Calculated properties

formula & space group & case & functional & result & experiment \\
\hline
MoCo3 & Pm-3m & - & DFT (r2SCAN) & lattice constant a 3.562 Å; density 10.02 g/cm³; mean distance to the nearest neighbour 2.519 Å & - \\
Sn$_{3}$ZnO$_{4}$ & Pmm2 & - & r²SCAN+rVV10 & lattice constant a 3.774 Å; lattice constant b 7.612 Å; lattice constant c 4.711 Å; density 5.956 g/cm³; mean distance to the nearest neighbour 2.097 Å & - \\
PdHf$_{2}$Sb$_{3}$ & P$\bar{4}$m2 & - & DFT (r2SCAN) & lattice constant a 3.939 Å; lattice constant c 8.557 Å; density 10.37 g/cm³; mean distance to the nearest neighbour 2.900 Å & - \\
Zn$_{4}$Hg$_{2}$S$_{5}$Se & R3m & +2% isotropic strain within the (0001) plane & hybrid DFT (HSE06) & lattice constant a 4.056 Å; lattice constant c 58.09 Å; density 5.431 g/cm³; mean distance to the nearest neighbour 2.395 Å; shortest distance from Se to its first shell of neighbours 2.476 Å; longest distance from Se to its first shell of neighbours 2.644 Å & - \\
CdHgZn2S4 & Cm & +0.75% uniaxial strain along [010] & DFT (r2SCAN) & lattice constant a 14.66 Å; lattice constant b 3.993 Å; lattice constant c 6.924 Å; density 5.270 g/cm³; mean distance to the nearest neighbour 2.393 Å; shortest distance from S to its first shell of neighbours 2.320 Å & - \\
Al$_{4}$MgSr & Cmmm & - & DFT (PBEsol) & lattice constant a 4.629 Å; lattice constant b 7.978 Å; lattice constant c 7.108 Å; density 2.781 g/cm³; mean distance to the nearest neighbour 2.846 Å; mean distance from Mg to its 12 nearest neighbours 3.035 Å & - \\
AlGaN$_{2}$ & R3m & - & DFT (PBEsol) & lattice constant a 3.138 Å; lattice constant c 30.74 Å; density 4.740 g/cm³; mean distance to the nearest neighbour 1.910 Å & - \\
chalcopyrite ZnSnN2 & I-42d & at 2.5 GPa & hybrid DFT (HSE06) & lattice constant a 4.721 Å; lattice constant c 9.517 Å; density 6.641 g/cm³; mean distance to the nearest neighbour 2.049 Å; shortest distance from Sn to its first shell of neighbours 2.051 Å; longest distance from Sn to its first shell of neighbours 2.051 Å & - \\
Zr$_{3}$S$_{3}$Se$_{2}$Te & Cm & +1.5% isotropic strain within the (001) plane & r²SCAN+D3(BJ) & lattice constant a 19.79 Å; lattice constant b 3.818 Å; lattice constant c 6.204 Å; density 4.649 g/cm³; mean distance to the nearest neighbour 2.624 Å; shortest distance from Se to its first shell of neighbours 2.671 Å & - \\
4H-silicon carbide & - & at 7.5 GPa & DFT (r2SCAN) & lattice constant a 3.045 Å; lattice constant c 9.969 Å; density 3.326 g/cm³; mean distance to the nearest neighbour 1.865 Å; shortest distance from Si to its first shell of neighbours 1.863 Å; longest distance from Si to its first shell of neighbours 1.874 Å & SiC (4H, P63mc) at ambient pressure: a = 3.079, c = 10.073 Å, density = 3.2 g/cm³ \\
Mg3GeO & Pm-3m & - & DFT (r2SCAN) & lattice constant a 4.199 Å; density 3.623 g/cm³; mean distance to the nearest neighbour 2.273 Å & - \\
GaAl6BN8 & F-43m & at 3 GPa & DFT (r2SCAN) & lattice constant a 8.572 Å; density 3.738 g/cm³; mean distance to the nearest neighbour 1.800 Å; shortest distance from Ga to its first shell of neighbours 1.895 Å; longest distance from Ga to its first shell of neighbours 1.895 Å; change in volume -1.316 % & - \\
Mo$_{2}$WSe$_{2}$Te$_{4}$ & P$\bar{6}$m2 & -3% isotropic strain within the (0001) plane & r²SCAN+rVV10 & lattice constant a 3.348 Å; lattice constant c 21.80 Å; density 8.193 g/cm³; mean distance to the nearest neighbour 2.640 Å; shortest distance from W to its first shell of neighbours 2.541 Å; longest distance from W to its first shell of neighbours 2.541 Å & - \\
HgW$_{8}$ & I4/mmm & [001] axis strained uniaxially by +2.4% & DFT (r2SCAN) & lattice constant a 9.553 Å; lattice constant c 3.256 Å; density 18.68 g/cm³; mean distance to the nearest neighbour 2.717 Å; shortest distance from W to its first shell of neighbours 2.631 Å; longest distance from W to its first shell of neighbours 3.315 Å & - \\
AgIrY$_{2}$C & P4/mmm & - & DFT (r2SCAN) & lattice constant a 5.018 Å; lattice constant c 3.847 Å; density 8.399 g/cm³; mean distance to the nearest neighbour 2.405 Å; mean distance from Ag to its 22 nearest neighbours 3.612 Å & - \\
AgZn2GaTe4 & I-42m & - & DFT (r2SCAN) & lattice constant a 6.232 Å; lattice constant c 12.19 Å; density 5.742 g/cm³; mean distance to the nearest neighbour 2.658 Å & - \\
Li$_{4}$OBr$_{2}$ & I4/mmm & [110] axis strained uniaxially by +2.25% & hybrid DFT (HSE06) & lattice constant a 3.943 Å; lattice constant c 13.66 Å; density 3.185 g/cm³; mean distance to the nearest neighbour 2.154 Å; shortest distance from Li to its first shell of neighbours 1.868 Å; longest distance from Li to its first shell of neighbours 1.972 Å & - \\
Rb$_{3}$CsTeHI & Imm2 & - & DFT (r2SCAN) & lattice constant a 5.531 Å; lattice constant b 5.577 Å; lattice constant c 19.57 Å; density 3.547 g/cm³; mean distance to the nearest neighbour 3.208 Å; shortest distance from Te to its first shell of neighbours 3.608 Å & - \\
barium oxide & P4$_{2}$/mnm & - & DFT (r2SCAN) & lattice constant a 6.974 Å; lattice constant c 4.450 Å; density 4.705 g/cm³; mean distance to the nearest neighbour 2.574 Å & BaO (Fm-3m): density = 5.992 g/cm³ \\
Ga$_{2}$Ag$_{2}$STe$_{3}$ & C2 & - & hybrid DFT (HSE06) & lattice constant a 13.06 Å; lattice constant b 6.300 Å; lattice constant c 6.166 Å; density 5.635 g/cm³; mean distance to the nearest neighbour 2.503 Å; β of the conventional cell 116.5 ° & - \\
SnInAg$_{2}$Sb$_{2}$ & R3m & - & DFT (r2SCAN) & lattice constant a 4.968 Å; lattice constant c 21.66 Å; density 7.454 g/cm³; mean distance to the nearest neighbour 2.855 Å; shortest distance from Ag to its first shell of neighbours 2.839 Å; longest distance from Ag to its first shell of neighbours 2.995 Å & - \\
AlB2-type yttrium diboride & - & - & DFT (r2SCAN) & lattice constant a 3.300 Å; lattice constant c 3.864 Å; density 5.037 g/cm³; mean distance to the nearest neighbour 2.174 Å; mean distance from Y to its 12 nearest neighbours 2.713 Å & a = 3.298, c = 3.843 Å (hexagonal), density = 5.05 g/cm³ (AlB2 type, calculated from the unit cell) \\
antimony selenobromide & Cmc2$_{1}$ & - & r²SCAN+D3(BJ) & lattice constant a 4.018 Å; lattice constant b 6.958 Å; lattice constant c 12.84 Å; density 5.191 g/cm³; mean distance to the nearest neighbour 2.853 Å; mean distance from Br to its 3 nearest neighbours 3.011 Å & SbSeBr (Pnma): density = 5.57 g/cm³ (298 K, X-ray) \\
YHfP2 & C2/m & - & DFT (r2SCAN) & lattice constant a 6.628 Å; lattice constant b 3.826 Å; lattice constant c 6.698 Å; density 6.820 g/cm³; mean distance to the nearest neighbour 2.683 Å; mean distance from Hf to its 6 nearest neighbours 2.649 Å & - \\